Calculated properties

crystal; system; method; remark; (0/−1) defect level above the top of the valence band [eV]; (0/−1) defect level below the bottom of the conduction band [eV]
α-alumina; interstitial Ni atom, spin-polarized, total moment 0 μB at charge state 0 and 1 μB at charge state -1; HSE06; one charge is never the lowest (negative U); 8.01; 0.10